compound; symmetry; case; method; result
ZrGe; Cmcm; -; r²SCAN; "calculated density 7.25 g/cc; energy relative to the most stable decomposition products 12 meV atom⁻¹; cohesive energy Ec 5.65 eV atom⁻¹; D(EF) 0.29 per eV per atom"
Ca3Bi2O8; I41/a; -; r²SCAN; "calculated density 5.91 g/cc; energy relative to the most stable decomposition products 20 meV atom⁻¹; cohesive energy Ec 4.65 eV atom⁻¹"
CuCd2AlSe4; I-42m; -; r²SCAN+rVV10; average volume per atom 24.7 A^3/atom
SrFeCuAs2; Cccm; double counting: fixed, bands: r2scan, kelvin: 600, wavelength: 5000; r²SCAN+DMFT at 600 K with no U on the anions and a fixed double counting, paramagnetic, from the conductivity under 0.5 eV; plasma energy ħω_p from σ1(ω) below 0.5 eV in dynamical mean-field theory 2.91 eV